DFT results

We ran DFT-HSE06 on a (001) film of MoCoNi2 (about 8 Å thick ({0001} on the underlying hexagonal axes)) and found that its WF is 5.2 eV.

When a film, in (110) orientation, of AgAuHf (thickness ≈ 8 Å) is calculated with v2-sregTM, the WF is 4.5 eV.

We ran BLYP on the Cu₂La₄O(100) surface (I4/mmm) (film thickness 7.4 Å) and found that its WF is 1.5 eV.

We ran DFT-r2SCAN on the (10-11) surface of Ni2AuSn2Sb2 (R-3m) (11.0 Å film) and found that its WF is 4.4 eV.

We ran DFT-HSE06 on the Ga₂La₃Ni₄(010) surface (C2/m) (film thickness 4.2 Å) and found that its WF is 2.8 eV.

When the Ga₃Ti₂(110) surface (P4/m) (film thickness 13.2 Å) is calculated with DFT-HSE06, the WF is 3.7 eV.

When the (10-10) surface of Mg6Pt2Ag (P-3m1) (4.0 Å film) is calculated with r2SCAN+SOC, the WF is 3.1 eV.

We ran DFT-r2SCAN on the (001) surface of HfPo (Fm-3m) (8.9 Å film) and found that its WF is 3.4 eV.

We ran DFT-PBEsol on the AlCu₃Pt₄(100) surface (C2/m) (film thickness 5.9 Å) and found that its WF is 5.2 eV.

When a neutral Ge-on-P antisite in a sheet of GeP (48-atom cell) is calculated with DFT-HSE06 (remark: doubtful: a missing or small moment may come from starting with too little spin, or none), the WF is 5.8 eV.

When the (100) surface of CsVSe2 (C2/c) (10.5 Å film) is calculated with DFT-PBEsol, the WF is 3.3 eV.

We ran r2SCAN+rVV10 on the Al₂CoTi(112̄0) surface (R3̄m) (film thickness 4.1 Å) and found that its WF is 4.1 eV.

When a nanosheet of Mn₃Te₈V (R3̄m) (2L) is calculated with r2SCAN+rVV10, the WF is 5.1 eV.

We ran DFT-PBEsol on a (110) film of PtAuGa2 (about 9 Å thick (on the ordered crystal's own axes), with Zn for the outermost Ga) and found that its WF is 4.3 eV.

We ran BEEF-vdW on the CCsO₃(112̄0) surface (R3̄c) (film thickness 11.9 Å) and found that its WF is 6.2 eV.

When the Ge₂MoO₆(001) surface (C2/c) (film thickness 10.6 Å) is calculated with DFT (LDA) (remark: doubtful: the run may have ended in a false, metastable or unconverged electronic or spin state), the WF is 5.2 eV.

When the (110) surface of MgY5Sc4 (P4/mmm) (4.9 Å film) is calculated with DFT-r2SCAN, the WF is 2.8 eV.

We ran DFT-PBEsol on the Ir₄Ti₄Zr₅(101) surface (I4/m) (film thickness 11.9 Å) and found that its WF is 3.6 eV.

When the (100) surface of Pd3Se2 (Cmcm) (7.1 Å film) is calculated with SOGGA, the WF is 4.9 eV.

We ran DFT-r2SCAN on a film, in (001) orientation, of InPt₃Rh (t_film ≈ 8 Å, surface ∥ parent {110}_tet) and found that its WF is 5.1 eV.

When the C₂InSZr₄(112̄0) surface (P6̄m2) (film thickness 6.7 Å) is calculated with DFT-r2SCAN, the WF is 3.2 eV.

We ran DFT-r2SCAN on the (001) surface of BaSnCuSe3 (P21/m) (8.6 Å film) and found that its WF is 4.9 eV.

We ran DFT-PBEsol on a (100) film of Pt2Ag5 (about 9 Å thick ({310} on the underlying cubic axes), with Hg for the outermost Ag) and found that its WF is 5.0 eV.

When a film, in (112̄0) orientation, of Cu₄P₂Sc (with a thickness of about 8 Å, orientation given in the ordered crystal's own axes) is calculated with DFT-PBEsol, the WF is 4.3 eV.